First-principles data

With r²SCAN, we obtain for α-PtNa₂O₃ (at 300 K) a κ_lat of 9.9 W m⁻¹ K⁻¹, a phonon thermal conductivity of the isotopically pure crystal of 10 W m⁻¹ K⁻¹, a lattice thermal conductivity including grain-boundary scattering (100 nm grains) of 7.0 W m⁻¹ K⁻¹, a thermal diffusivity α (lattice only) of 3.4 mm²/s, a volumetric heat capacity at constant volume of 2.92 MJ/(m³ K) and a C_v-weighted anharmonic phonon linewidth as % of frequency of 1.1. Calculations on holes in Ag4ZrSe4 in I-42m with r²SCAN + SOC yield a S at carrier concentration 1e+18 cm⁻³ and T = 600 K of 706 μV/K, a S at carrier concentration 1e+19 cm⁻³ and T = 600 K of 508 μV/K, a S at carrier concentration 1e+20 cm⁻³ and T = 600 K of 314 μV/K and a S at carrier concentration 1e+21 cm⁻³ and T = 600 K of 139 μV/K. With r²SCAN+rVV10, we obtain for C₂H₈Co₂O₈P₂ in P2₁/c (remark: without LO-TO splitting) a top zone-centre optical mode of 3593 cm^-1. Calculations on PrPS₄ in I4₁/acd (at 300 K) with r²SCAN yield a median phonon MFP for thermal transport of 74 nm, a thermal-conductivity-weighted median phonon group velocity of 2.3 km/s and a median phonon scattering time for heat-carrying modes of 32 ps. Calculations on Tl2HgSnSe4 in I-42m with r²SCAN+rVV10 and r²SCAN (remark: signs depend on the cell's orientation) yield a piezoelectric charge coefficient d14 of 18.1 pC/N and a piezoelectric charge coefficient d36 of 19.6 pC/N. With r²SCAN+U, we obtain for Mn₂YO₅ in Pbam (at 600 K) an a-axis κ_ph within one 100 nm crystallite of 2.8 W m⁻¹ K⁻¹, a κ_L ∥ b (within one 100 nm grain) of 4.1 W m⁻¹ K⁻¹ and a c-axis lattice thermal conductivity of a single 100 nm grain of 5.0 W m⁻¹ K⁻¹. Calculations on KBPO₄F in Cc with r²SCAN yield an elastic tensor component C44 of 21.6 GPa, an elastic tensor component C55 of 21.4 GPa, an elastic tensor component C66 of 45.1 GPa, an elastic tensor component C15 of 1.8 GPa, an elastic tensor component C25 of -0.3 GPa and an elastic tensor component C35 of 1.2 GPa. With r²SCAN+rVV10, we obtain for IrSF in R3m an average on-site harmonic force constant for iridium of 388 N/m, an average on-site harmonic force constant for sulfur of 296 N/m and an average on-site harmonic force constant for fluorine of 79 N/m.